an O vacancy near the interface of amorphous HfO2 on amorphous InGaZnO4, 6.4 Å into the amorphous InGaZnO4 from interface 1, at a site bonded to 1 Ga + 2 In + 1 Zn by HSE06 (remark: one site in one model; one charge is only metastable; the defect moves or rebonds away from this site; not converged with the cell's size; a lower structure may be missing; this method missed its lab check) => transition level above valence band of amorphous InGaZnO4 (+2/+1) 4.54 eV, transition level below conduction band of amorphous InGaZnO4 (+2/+1) -1.91 eV, transition level above valence band of amorphous HfO2 (+2/+1) 4.30 eV, transition level below conduction band of amorphous HfO2 (+2/+1) 1.25 eV
elementary step Al(C₂H₅)₃F* + TiF₃* → Al(C₂H₅)₂F* + Ti(C₂H₅)F₃* on the Al-terminated (110) surface of γ-TiAl by harmonic transition-state theory on r2SCAN+rVV10//rev-vdW-DF2 (remark: the same calculation in rev-vdW-DF2 missed its lab check on barriers; the slab's lower magnetic state isn't used) => log10 of the backward rate constant in s⁻¹ (300 °C, per site at unit coverages) -1.4
4H-carborundum, P_Si-F_C pair, 4H polytype, charge +1, spin 1/2, on the hexagonal site of Si and the quasi-cubic site of C, about C1 symmetry, nucleus: Si with 4 C at 1.88 to 1.91 Å, 3.09 Å from the atom with the most spin by HSE06 => net spin on the atom (in its Voronoi cell) 0.012 electrons, net s spin on the atom (in its PAW sphere) 0.002 electrons, net p spin on the atom (in its PAW sphere) 0.006 electrons
distorted, bare (100) slab of cubic TaN, surface Ta atom (bonded to 5 N, and to N of the adsorbate; 0.5 Å below the adsorbate-free surface's top heavy atom) beside reacted SiMe3(NMe2) (split into C3H9Si (on N) and C2H6N (on Ta)), coverage 0.65 per nm² by PBEsol ΔSCF on r2SCAN+rVV10 geometries (remark: its lab check passed, but had no case like this; the thin slab distorts; the surface is metastable, as it has a lower form; the slab is probably too thin, so it may be 0.4 eV off; other products may be lower) => core-level Ta 4f7/2 binding-energy shift (relative to the substrate's own line) -0.22 eV
the reaction 1/2 [NiCl2]2(g) + 3 SiH3CH3(g) → NiSi2(s) + SiCl2(g) + 3 H2(g) + 3 CH4(g) by rev-vdW-DF2 (remark: this method missed its lab check, putting depositions too far uphill) => electronic reaction energy -3.26 eV, reaction free energy with each gas at 1 bar (200 °C) -4.86 eV, reaction free energy with each gas at 1 bar (300 °C) -5.19 eV, reaction free energy with each gas at 1 bar (400 °C) -5.52 eV
the gas-phase dissociative ionization e⁻ + CF3OCHF2 → CF3OCHF⁺ + F + 2 e⁻, parent molecule: difluoromethyl trifluoromethyl ether by ωB97M-V//ωB97X-D3(BJ) => thermochemical threshold energy at 0 K 13.09 eV
the gas-phase silylation AlH(CH3)2 + Si2Cl6 → Al(SiCl3)(CH3)2 + SiHCl3 by ωB97M-V//ωB97X-D3(BJ) => Eckart tunneling factor at the highest transition state (100 °C) 1, Eckart tunneling factor at the highest transition state (200 °C) 1, Eckart tunneling factor at the highest transition state (300 °C) 1, Eckart tunneling factor at the highest transition state (400 °C) 1
Σ51 (1 1 10)[1-10] symmetric tilt grain boundary in bcc W by r2SCAN (remark: not checked against measurements) => work of separation 6.17 J/m²
layered hexagonal phase of AlN with a scandium cation fraction of 16.7%, constrained to stay flat, clamped to the wurtzite phase's (0001) plane at +3% biaxial strain, one quasi-random Al40Sc8N48 cell by LDA (remark: not checked against measurements) => lattice constant a 3.258 Å, lattice constant c 4.260 Å
vacuum-separated Hf₀.₅Zr₀.₅O₂ (101) slab containing 5 cation planes and constructed from the tetragonal structure (space group P42/nmc), indexed on a 3.6 × 3.6 × 5.2 Å cell, Hf and Zr in alternate planes, with 1 HF taken up on each face per 45 Å² cell by LDA on r2SCAN+rVV10 geometries (remark: not checked against measurements; sensitive to the arrangement of H) => magnitude of the difference between its faces' vacuum levels 0.08 eV
bare NiAl(110) slab, reaction [C6H6N]* + MoCl5 → Cl* + [C6H6N]MoCl4 at a full inhibitor layer of aniline (bound by aniline → C6H6N* + ½ H2; 4.3 per nm²), 0.92 nm² cell, gas at 10 Pa by transition-state theory on r2SCAN+rVV10 (remark: not checked against measurements; a lower path may exist; from a constrained structure, not a true saddle; the adsorbed precursor is ionized, so this holds only at about one per cell; the top may be a constrained point on the way into the layer; with estimated vibrations) => Arrhenius activation energy of the reaction from the adsorbed state (400 °C) 2.00 eV, log10 of the prefactor of the reaction from the adsorbed state in s⁻¹ (400 °C) 12.6, log10 of the rate constant of the reaction from the adsorbed state in s⁻¹ (400 °C) -2.3
Hf₀.₅Zr₀.₅O₂:La (12.5 cat%) in the monoclinic P21/c phase with compensating V_O on 3.12% of sites, clamped to the polar phase's (001) plane at -2% biaxial strain, in its own lowest orientation, one quasi-random Hf14Zr14La4O62 cell by PBEsol (remark: not checked against measurements) => shortest edge of the pseudocubic cell 5.004 Å, middle edge of the pseudocubic cell 5.173 Å, longest edge of the pseudocubic cell 5.433 Å
gas-phase dissociative ionization e⁻ + InMe2(OiPr) → InMe2 + OiPr⁺ (rearranged) + 2 e⁻ by CCSD(T)//ωB97X-D3(BJ) (remark: not checked against measurements) => thermochemical threshold energy at 0 K 9.27 eV
clean m-HfO₂(1̄11), O atom (bonded to H and C, and to Hf of the surface) of intact adsorbed acetic acid, coverage 0.76 per nm² by HSE06 ΔSCF on r2SCAN+rVV10 geometries (remark: its lab check passed, but had no case like this; at best metastable, as a reacted form is lower) => core-level O 1s binding energy (from the vacuum level of the adsorbate-free surface, calibrated to one measured line) 538.10 eV, core-level O 1s binding-energy shift (relative to the substrate's own line) 2.62 eV
gaseous BMe2(NEt2), name: (diethylamino)dimethylborane by ωB97X-D3(BJ) => Hirshfeld charge on the B atom 0.16 e, Hirshfeld charge on each methyl ligand -0.09 e, Hirshfeld charge on the diethylamido ligand 0.01 e
one Kr atom on free-standing monolayer h-BN with a triangular nine-atom hole (six B and three N) whose 9 rim atoms each carry one H by r2SCAN+rVV10 => zero-point correction to the energy relative to the free gas (at the transition state for passing through) 0.011 eV